First-principles data

Within r2SCAN, CaRuAsF (100) (space group P4/nmm, No. 129) (d_slab = 6.0 Å) is found to have a work function Φ of 3.85 eV.